Calculated properties

At the HSE12s+SOC level, WS3 (P6/mmm) shows a computed Eg of 0.0 eV.
According to DFT-r2SCAN, YScIn2N4 (P4/mmm) has a formation energy per atom of -0.9 eV per atom.
According to DFT-r2SCAN, SnSi7C2Ge6 (Imm2) has a mean atomic volume of 19 Å^3/atom.
At the PBEsol+SOC level, Ti4IrAu (P4/mmm, no. 123) (with the lattice vectors of Ti4IrCu) shows a computed Eg of 0.0 eV.
According to DFT-r2SCAN, ScVB4 (P6/mmm, no. 191) has a second-order elastic constant C33 of 439.8 GPa, a second-order elastic constant C44 of 238.5 GPa, a Hill-averaged Poisson ratio of 0.118, a longitudinal acoustic velocity (polycrystalline average) of 11.38 km/s, an isotropic aggregate VS of 7.489 km/s and an elastic Debye temperature θD of 1183 K.
At the DFT-PBEsol level, delta-AuSn (P63/mmc, no. 194) (under biaxial strain of +2.4% in the (0001) plane, other dimensions fixed) shows a lowest zone-center optical phonon frequency (negative if imaginary) of 42.95 cm^-1.
According to r2SCAN+rVV10+SOC, LaH2I (P-3m1, no. 164) has a mean atomic volume of 21 Å^3/atom.
According to TASK, K2NiF4-type Ca2SiO4 (I4/mmm, no. 139) has a computed Eg^dir of 6.774 eV.
At the DFT-HSE06 level, Pb2Ge2SeSTe2 (Pm, no. 6) (remark: doubtful: the cells may differ in a second way, such as a distortion that only some of them made, so their differences needn't come from the stated change) shows a computed Eg^dir of 1.485 eV.
At the DD-PBE0 level, SnMgSe2 (P63mc, no. 186) (uniaxially strained by +0.8% along [1-100]) shows a computed Eg of 1.6 eV.
At the DFT-r2SCAN level, Cu2CdSiSSe3 (Cm, no. 8) shows a formation energy per atom of -0.5 eV per atom.
According to r2SCAN+D3(BJ)-ATM, Na2BaPtO4 (I-4m2, no. 119) has a DOS within ~0.2 eV of EF of 1.175 states/eV per atom.
According to r2SCAN+D3(BJ)-ATM+SOC, TaW2Mo (Immm) has a DOS within ~0.2 eV of EF of 0.363 states/eV per atom and a ⟨vF⟩ of 7.538 10⁵ m/s.
According to DSH, Li2CdBr4 (P-42m, no. 111) has a computed Eg of 6.2 eV.
According to MS-PBEl, NaRbO2 (Imm2) has a formation energy per atom of -1.0 eV per atom.
According to DFT-PBEsol, CsKCaH4 (I4mm) has a lowest zone-center optical phonon frequency (negative if imaginary) of 58.03 cm^-1, a direction-averaged optical dielectric constant of 3.237, a n∞ (orientational average) of 1.799 and an extraordinary minus ordinary refractive index of -0.018.
According to DFT-HSE06, YSc2InN (P4/mmm, no. 123) (uniaxially strained by -0.75% along [110]) (remark: without LO-TO splitting) has a maximum zone-center phonon frequency (no LO-TO splitting) of 474 cm^-1.
At the PET-OMat-S (machine-learned potential) level, BaMg2PAs (P3m1, no. 156) shows an average κL at room temperature of 4.103 W/mK, a phonon thermal conductivity perpendicular to the c-axis at room temperature of 4.514 W/mK, a lattice contribution to the c-axis thermal conductivity at room temperature of 3.282 W/mK and an average κL at room temperature (isotopically pure) of 4.153 W/mK.
According to DFT-r2SCAN, Li2SnGeSe3S (Cm, no. 8) ((100) in-plane biaxial strain of +0.8%) (remark: without LO-TO splitting) has a maximum zone-center phonon frequency (no LO-TO splitting) of 353 cm^-1.
At the DFT-HSE06 level, HgBe3S2Se2 (Cmm2, no. 35) shows a max. Γ phonon freq. (computed cell) of 549.3 cm^-1.
According to HSE12s, Ta2W4Nb (R-3m, no. 166) (remark: without LO-TO splitting) has a maximum zone-center phonon frequency (no LO-TO splitting) of 253 cm^-1.
At the DFT-PBEsol level, Ag2ScAlO4 (P-6m2, no. 187) (SL with (m, n) = (2, 2)) shows a G_Hill of 46.72 GPa, a Hill-averaged Young's modulus of 126.9 GPa and a Hill-averaged Poisson ratio of 0.358.
At the PBEsol+SOC level, ScHfCo4 (F-43m, no. 216) shows a DOS within ~0.2 eV of EF of 1.137 states/eV per atom.
According to DFT-PBEsol, Nb2MnVPt4 (Cmmm, no. 65) has a DOS within ~0.2 eV of EF of 0.668 states/eV per atom, a spin polarization near the Fermi level of 11.37 %, a G_Hill of 129.2 GPa, a Hill-averaged Young's modulus of 330.5 GPa, a maximum site-projected spin moment of 2.794 μB and a Hill-averaged Poisson ratio of 0.279.
At the Tersoff (force field) level, SiGe (P-3m1) shows an energy difference ΔE with respect to the zincblende phase of 2.52 meV atom⁻¹.
At the MS0 level, SnGeP2 (I-42d, no. 122) shows a mean atomic volume of 23 Å^3/atom.
At the ωB97X level, Pb4SSe2Te (P4/mmm, no. 123) ((001) in-plane biaxial strain of -1%) shows a computed Eg of 4.1 eV.
At the DFT (LDA) level, GaAlN2 (P-4m2, no. 115) ((001) in-plane biaxial strain of +1.6%) shows a mean atomic volume of 11 Å^3/atom.
According to DFT-PBEsol, ZrAuIn (P-6m2) has a G_Hill of 58.23 GPa, a Hill-averaged Young's modulus of 151.5 GPa, a second-order elastic constant C11 of 235.4 GPa, a second-order elastic constant C12 of 115.2 GPa, a second-order elastic constant C13 of 70.72 GPa and a second-order elastic constant C33 of 180.9 GPa.
At the DFT-r2SCAN level, ThSiSe (I4/mmm, no. 139) shows a lowest zone-center optical phonon frequency (negative if imaginary) of -199.1 cm^-1.
At the r2SCAN+SOC level, ScMo2Si2 (P4/mbm, no. 127) shows a formation energy per atom of -0.5 eV per atom.
According to DFT-r2SCAN, In2Al2N3As (Cmm2, no. 35) (P = 1.5 GPa) has a mean atomic volume of 15 Å^3/atom.